{"formula": "TiMoN2 (titanium molybdenum nitride)", "sg": "P3m1", "xc": "PBE", "a-axis length [angstrom]": 2.876, "length of lattice vector c [angstrom]": 11.12, "density [g cm⁻³]": 7.167, "average distance from each atom to its closest neighbor [angstrom]": 2.146, "min. Ti–1NN distance [angstrom]": 2.122, "maximum first-shell bond length around titanium [angstrom]": 2.178}
{"formula": "iron monoselenide", "case": "isolated sheet, +0.5% in-plane biaxial strain", "xc": "MACE-MPA-0 (machine-learned potential)", "softest optical mode frequency at q = 0 (negative if unstable) [cm⁻¹]": 104.3}
{"formula": "Sn2OH2", "sg": "C2/m", "case": "(010) plane strained biaxially by +0.75%", "xc": "rev-vdW-DF2", "CBM effective mass [m_0]": 0.70}
{"formula": "SiSSe", "sg": "P3m1", "xc": "HSE06", "theoretical direct band gap [eV]": 2.249}
{"formula": "intermetallic AgCu2Sn", "sg": "Fm-3m", "xc": "LDA", "mean density of states in a window of roughly ±0.2 eV centred on E_F [states/eV per atom]": 0.226, "avg. Fermi velocity v_F [10⁵ m/s]": 11.65}
{"formula": "GeSnO4", "sg": "P63mc", "xc": "PBEsol", "remark": "without LO-TO splitting", "highest-frequency Γ mode without LO–TO splitting [cm⁻¹]": 1019}
{"formula": "Ti2InN MAX phase", "case": "-2.25% strain applied along the [11-20] axis", "xc": "PBEsol", "mean atomic volume [Å^3/atom]": 13.9}
{"formula": "ScBP2", "sg": "P-3m1", "xc": "r²SCAN+rVV10", "theoretical electronic band gap [eV]": 0.00}
{"formula": "intermetallic WCuAl4", "sg": "Cmme", "xc": "PBEsol", "mean atomic volume [Å^3/atom]": 16.2}
{"formula": "intermetallic AgAu2Sn", "sg": "Pmm2", "xc": "PBEsol", "heat of formation [eV/atom]": -0.09}
{"formula": "B2CS", "sg": "R3m", "case": "(11-20) plane strained biaxially by -1.2%", "xc": "PBEsol", "energy relative to the unstrained structure [meV/atom]": 3.390, "⟨σ_∥⟩ (tension positive) [GPa]": -5.053}
{"formula": "SrCa2F6 (strontium calcium fluoride)", "sg": "I4/mmm", "xc": "PET-MAD-S 1.6 (machine-learned potential)", "remark": "without LO-TO splitting", "highest-frequency Γ mode without LO–TO splitting [cm⁻¹]": 405}
{"formula": "Cu2CoSnSe4", "sg": "Fmm2", "xc": "LDA", "maximum first-shell bond length around copper [angstrom]": 2.353}
{"formula": "arsenous iodide", "sg": "R-3", "case": "at 4 GPa", "xc": "r²SCAN", "direction-averaged hole mass m_h (harmonic mean) [m_0]": 0.630}
{"formula": "W2C", "sg": "Pnnm", "xc": "r²SCAN", "mean density of states in a window of roughly ±0.2 eV centred on E_F [states/eV per atom]": 0.482, "energy relative to the P-31m phase [meV/atom]": -10.21}
{"formula": "intermetallic Pt2IrIn", "sg": "P4/mmm", "xc": "MACE-MPA-0 (machine-learned potential)", "bulk modulus [GPa]": 207}
{"formula": "sudovikovite (platinum(IV) selenide)", "xc": "LDA", "remark": "doubtful: it relaxed to a cell whose proportions differ from the given one's by over 8%; without LO-TO splitting", "highest-frequency Γ mode without LO–TO splitting [cm⁻¹]": 221}
{"formula": "α-calcium orthosilicate", "sg": "P-3m1", "measured": "Ca2SiO4 (orthorhombic): formation enthalpy -2318 kJ/mol", "xc": "LDA", "remark": "doubtful: it includes the strain energy of another functional's geometry", "heat of formation [eV/atom]": -3.32}
{"formula": "Sc2InN3", "sg": "P4/mmm", "case": "+4.5% uniaxial strain along [001]", "xc": "MACE-MPA-0 (machine-learned potential)", "remark": "without LO-TO splitting", "highest-frequency Γ mode without LO–TO splitting [cm⁻¹]": 511}
{"formula": "W5Mo2", "sg": "C2/m", "case": "-2.4% biaxial strain in the (010) plane", "xc": "EAM (force field)", "energy relative to the unstrained structure [meV/atom]": 32.59, "⟨σ_∥⟩ (tension positive) [GPa]": -14.31}
{"formula": "lead zirconate titanate 50/50", "sg": "Pmm2", "case": "(001) plane strained biaxially by +0.5%", "xc": "HSE03", "theoretical direct band gap [eV]": 3.387}
{"formula": "In2BAlAs4", "sg": "P3m1", "xc": "GFN1-xTB (tight binding)", "remark": "without LO-TO splitting", "highest-frequency Γ mode without LO–TO splitting [cm⁻¹]": 601}
{"formula": "Hf2ZrTiO8 (hafnium zirconium titanium oxide)", "sg": "Pmm2", "case": "(001) plane strained biaxially by +1%", "xc": "PBE", "mean atomic volume [Å^3/atom]": 20.1}
{"formula": "intermetallic Be2Mn", "sg": "P63/mmc", "case": "(0001) plane strained biaxially by -0.8%", "xc": "PBE", "mean atomic volume [Å^3/atom]": 8.2}